{"formula": "bare Mo(110) slab", "case": "reaction GaCl3 → GaCl2* + Cl* at a full inhibitor layer of aniline (bound by aniline → C6H6N* + ½ H2; 2.6 per nm²), less one molecule per cell,, surface cell area 1.54 nm², p = 10 Pa", "xc": "transition-state theory on r2SCAN+rVV10", "remark": "not checked against measurements; from a constrained structure, not a true saddle; other bonds change too; the top may be a constrained point on the way into the layer; with estimated vibrations", "log10(net TOF / s⁻¹) at 150 °C, without competing reactions": 0.0, "log10(net TOF / s⁻¹) at 250 °C, without competing reactions": 2.5, "log10(net TOF / s⁻¹) at 350 °C, without competing reactions": 3.9}
{"formula": "hydroxylated monoclinic ZrO2(-111) with 4.5 bridging OH nm⁻²", "case": "reaction O-H* + Ru(tmm)(CO)3 → O-Ru(CO)3(tmm·H)* (Ru(tmm)(CO)3 = tricarbonyl(trimethylenemethane)ruthenium) at a full inhibitor layer of acetylacetone (enol) (bound by Hacac + OH* → C5H7O2* + H2O; 3.0 per nm²), surface cell area 1.33 nm², p = 10 Pa", "xc": "transition-state theory on HSE06-D3(BJ)//r2SCAN+rVV10", "remark": "not checked against measurements; from a constrained structure, not a true saddle; the final products' energy is unknown; with estimated vibrations", "log10(net TOF / s⁻¹) at 150 °C, without competing reactions": -38.5, "log10(net TOF / s⁻¹) at 250 °C, without competing reactions": -31.2, "log10(net TOF / s⁻¹) at 350 °C, without competing reactions": -26.3}
{"formula": "amorphous Si3N4 surface with 4.3 NH2 nm⁻² and 4.3 NH nm⁻²", "case": "reaction Ru(chd)(CO)3 → RuC9H8O3(NH2)* (in which the surface's Si-N bond parts, with what it took from the surface in brackets; Ru(chd)(CO)3 = tricarbonyl(1,3-cyclohexadiene)ruthenium), surface cell area 1.16 nm², p = 10 Pa", "xc": "transition-state theory on HSE06-D3(BJ)//r2SCAN+rVV10", "remark": "r2SCAN+rVV10 missed its lab check on sticking probabilities; its edge-sharing tetrahedra may be unusually reactive; one patch of a glass that a learned potential made; the product can fall back, so it assumes a further step that takes 1 s; the slab has a lower form; with estimated vibrations", "log10(net TOF / s⁻¹) at 150 °C, without competing reactions": -13.4, "log10(net TOF / s⁻¹) at 250 °C, without competing reactions": -11.4, "log10(net TOF / s⁻¹) at 350 °C, without competing reactions": -10.5, "log10(net TOF / s⁻¹) at 450 °C, without competing reactions": -11.1}
{"formula": "disordered RuO2 layer on Ru(0001), with 3.8 OH per nm² (a model of ruthenium's native oxide)", "case": "reaction OH* + AcOH → OAc* + H2O (AcOH = acetic acid), surface cell area 1.57 nm², p = 10 Pa", "xc": "transition-state theory on r2SCAN+rVV10", "remark": "this method missed its lab check on sticking probabilities; an upper limit; no saddle was found; one patch of a glass that a learned potential made; the path is probably at a poor site", "log10(net TOF / s⁻¹) at 150 °C, without competing reactions": 4.2, "log10(net TOF / s⁻¹) at 250 °C, without competing reactions": 4.5, "log10(net TOF / s⁻¹) at 350 °C, without competing reactions": 4.4, "log10(net TOF / s⁻¹) at 450 °C, without competing reactions": 4.4}
{"formula": "bare C54-TiSi2(001)", "case": "reaction Hacac → acac* + H* (by O-H scission; Hacac = acetylacetone (enol)), 1.57 nm² cell, gas at 10 Pa", "xc": "transition-state theory on optB88-vdW//r2SCAN+rVV10", "remark": "r2SCAN+rVV10 missed its lab check on sticking probabilities; assumes that the H is carried off; its electronic state is in doubt; other bonds change too; the slab has a lower form", "log10(net TOF / s⁻¹) at 150 °C, without competing reactions": 3.1, "log10(net TOF / s⁻¹) at 250 °C, without competing reactions": 4.2, "log10(net TOF / s⁻¹) at 350 °C, without competing reactions": 4.3, "log10(net TOF / s⁻¹) at 450 °C, without competing reactions": 4.3}
{"formula": "bare TiN(100)", "case": "reaction [C2H3O2]* + WF6 → F* + [C2H3O2]WF5* at a full inhibitor layer of acetic acid (bound by AcOH → C2H3O2* + ½ H2; 5.6 per nm²), less one molecule per cell,, 1.78 nm² cell, gas at 10 Pa", "xc": "transition-state theory on optB88-vdW//r2SCAN+rVV10", "remark": "not checked against measurements; from a constrained structure, not a true saddle; other bonds change too; the product can fall back, so it assumes a further step that takes 1 s; with estimated vibrations", "log10(net TOF / s⁻¹) at 250 °C, without competing reactions": -14.0, "log10(net TOF / s⁻¹) at 400 °C, without competing reactions": -10.9, "log10(net TOF / s⁻¹) at 550 °C, without competing reactions": -9.4}
{"formula": "a-HfO2 with a surface OH coverage of 6.7 per nm²", "case": "reaction SiPh(OMe)3 → SiPh(OMe)2* + OMe* (SiPh(OMe)3 = trimethoxy(phenyl)silane), surface cell area 1.19 nm², p = 10 Pa", "xc": "transition-state theory on r2SCAN+rVV10", "remark": "this method missed its lab check on sticking probabilities; a lower path may exist; a proton moves first, over the path's highest saddle; includes a surface proton's move; one patch of a glass that a learned potential made; other bonds change too; the product can fall back, so it assumes a further step that takes 1 s", "log10(net TOF / s⁻¹) at 150 °C, without competing reactions": 1.0, "log10(net TOF / s⁻¹) at 250 °C, without competing reactions": -1.0, "log10(net TOF / s⁻¹) at 350 °C, without competing reactions": -3.5, "log10(net TOF / s⁻¹) at 450 °C, without competing reactions": -5.3}
{"formula": "bare W(110) slab", "case": "reaction HfCp(NMe2)3 → C11H22HfN3* + H* (by C-H scission; HfCp(NMe2)3 = (cyclopentadienyl)tris(dimethylamido)hafnium) at a full inhibitor layer of 3-hexyne (bound by hexyne → C6H9* + ½ H2; 3.4 per nm²), surface cell area 1.48 nm², p = 10 Pa", "xc": "transition-state theory on r2SCAN+rVV10", "remark": "not checked against measurements; a product has no bond to the surface, and might desorb; assumes that the H is carried off; with estimated vibrations", "log10(net TOF / s⁻¹) at 150 °C, without competing reactions": -27.5, "log10(net TOF / s⁻¹) at 250 °C, without competing reactions": -23.6, "log10(net TOF / s⁻¹) at 350 °C, without competing reactions": -20.9}
{"formula": "bare Ru(0001) slab", "case": "reaction RuCpEt(CO)2 → Ru(C5H5)Et(CO)* + CO* (RuCpEt(CO)2 = dicarbonyl(cyclopentadienyl)(ethyl)ruthenium), surface cell area 1.01 nm², p = 10 Pa", "xc": "transition-state theory on optB88-vdW//r2SCAN+rVV10", "remark": "r2SCAN+rVV10 missed its lab check on sticking probabilities", "log10(net TOF / s⁻¹) at 150 °C, without competing reactions": 4.2, "log10(net TOF / s⁻¹) at 250 °C, without competing reactions": 4.2, "log10(net TOF / s⁻¹) at 350 °C, without competing reactions": 4.1, "log10(net TOF / s⁻¹) at 450 °C, without competing reactions": 4.1}
{"formula": "amorphous Al2O3 with 7.2 F per nm²", "case": "reaction F* + aniline → NHPh* + HF, 1.11 nm² cell, gas at 10 Pa", "xc": "transition-state theory on HSE06-D3(BJ)//r2SCAN+rVV10", "remark": "r2SCAN+rVV10 missed its lab check on sticking probabilities; includes a rearrangement of the surface; one patch of a glass that a learned potential made; the slab has a lower form", "log10(net TOF / s⁻¹) at 150 °C, without competing reactions": -13.0, "log10(net TOF / s⁻¹) at 250 °C, without competing reactions": -7.9, "log10(net TOF / s⁻¹) at 350 °C, without competing reactions": -4.5, "log10(net TOF / s⁻¹) at 450 °C, without competing reactions": -2.4}
{"formula": "a-TiO2 with a surface OH coverage of 4.1 per nm²", "case": "reaction O-[C4H12NSi]* + HfCl4 → O-HfCl3* + [C4H12NSi]Cl* at a full inhibitor layer of bis(dimethylamino)dimethylsilane (bound by SiMe2(NMe2)2 + H* → SiC4H12N* + C2H7N; 2.0 per nm²), surface cell area 1.46 nm², p = 10 Pa", "xc": "transition-state theory on rev-vdW-DF2//r2SCAN+rVV10", "remark": "not checked against measurements; one patch of a glass that a learned potential made; the product can fall back, so it assumes a further step that takes 1 s; with estimated vibrations", "log10(net TOF / s⁻¹) at 150 °C, without competing reactions": -7.5, "log10(net TOF / s⁻¹) at 250 °C, without competing reactions": -8.7, "log10(net TOF / s⁻¹) at 350 °C, without competing reactions": -9.6}
{"formula": "a-SiO2 with a surface OH coverage of 4.1 per nm²", "case": "reaction [C2H3O2]* + HfCp(NMe2)3 → NMe2* + [C2H3O2]Hf(C5H5)(NMe2)2 (HfCp(NMe2)3 = (cyclopentadienyl)tris(dimethylamido)hafnium) at a full inhibitor layer of acetic acid (bound by AcOH + OH* → C2H3O2* + H2O; 3.4 per nm²), surface cell area 1.45 nm², p = 10 Pa", "xc": "transition-state theory on ωB97M-V//r2SCAN+rVV10", "remark": "not checked against measurements; an unconfirmed saddle; one patch of a glass that a learned potential made; the separated products may be too high; the slab has a lower form; with estimated vibrations", "log10(net TOF / s⁻¹) at 150 °C, without competing reactions": -5.7, "log10(net TOF / s⁻¹) at 250 °C, without competing reactions": -5.6, "log10(net TOF / s⁻¹) at 350 °C, without competing reactions": -5.5}
{"formula": "amorphous MoO3 with 4.1 OH/nm² (model of the native oxide on Mo)", "case": "reaction [C4H9O3P]H* + HfCl4 → [C4H9O3P]HfCl3* + HCl at a full inhibitor layer of butylphosphonic acid (bound by BuPO3H2 + OH* → PC4H10O3* + H2O; 3.4 per nm²), less one molecule per cell,, surface cell area 1.46 nm², p = 10 Pa", "xc": "transition-state theory on r2SCAN+rVV10", "remark": "not checked against measurements; a structure isn't fully relaxed; from a constrained structure, not a true saddle; one patch of a glass that a learned potential made; the reference layer relaxed to a lower form; with estimated vibrations", "log10(net TOF / s⁻¹) at 150 °C, without competing reactions": 4.1, "log10(net TOF / s⁻¹) at 250 °C, without competing reactions": 4.1, "log10(net TOF / s⁻¹) at 350 °C, without competing reactions": 4.1}
{"formula": "bare Cu(111) slab", "case": "reaction C2F3O2* → C2F3O* + O* at a full inhibitor layer of CF3COOH (bound by CF3COOH → C2O2F3* + ½ H2; 6.1 per nm²), supercell area of 1.48 nm²", "xc": "transition-state theory on rev-vdW-DF2//r2SCAN+rVV10", "remark": "r2SCAN+rVV10 missed its lab check on layers' densities and losses; faster ways of decomposing weren't searched; other bonds change too; the product can fall back, so it assumes a further step that takes 1 s; the products may lie far above their lowest places", "log10(net TOF / s⁻¹) at 150 °C, without competing reactions": -23.1, "log10(net TOF / s⁻¹) at 250 °C, without competing reactions": -18.7, "log10(net TOF / s⁻¹) at 350 °C, without competing reactions": -15.7, "log10(net TOF / s⁻¹) at 450 °C, without competing reactions": -13.5}
{"formula": "a-Ta2O5 with a surface OH coverage of 4.7 per nm²", "case": "reaction [C2H3O2]* + MoCl5 → Cl* + [C2H3O2]MoCl4* at a full inhibitor layer of acetic acid (bound by AcOH + OH* → C2H3O2* + H2O; 3.9 per nm²), surface cell area 1.27 nm², p = 10 Pa", "xc": "transition-state theory on r2SCAN+rVV10", "remark": "not checked against measurements; from a constrained structure, not a true saddle; in the adsorbed product the ligand only bridges to the surface; one patch of a glass that a learned potential made; other bonds change too; the product can fall back, so it assumes a further step that takes 1 s; the slab has a lower form; with estimated vibrations", "log10(net TOF / s⁻¹) at 250 °C, without competing reactions": 0.6, "log10(net TOF / s⁻¹) at 400 °C, without competing reactions": -2.2, "log10(net TOF / s⁻¹) at 550 °C, without competing reactions": -4.2}
{"formula": "amorphous WO3 with 4.1 OH per nm² (a model of tungsten's native oxide)", "case": "reaction SiMe3(NMe2) → SiMe3* + NMe2* (SiMe3(NMe2) = (dimethylamino)trimethylsilane), 1.46 nm² cell, gas at 10 Pa", "xc": "transition-state theory on rev-vdW-DF2//r2SCAN+rVV10", "remark": "this method missed its lab check on sticking probabilities; one patch of a glass that a learned potential made; the product can fall back, so it assumes a further step that takes 1 s; with estimated vibrations", "log10(net TOF / s⁻¹) at 150 °C, without competing reactions": -5.2, "log10(net TOF / s⁻¹) at 250 °C, without competing reactions": -5.6, "log10(net TOF / s⁻¹) at 350 °C, without competing reactions": -7.0, "log10(net TOF / s⁻¹) at 450 °C, without competing reactions": -8.0}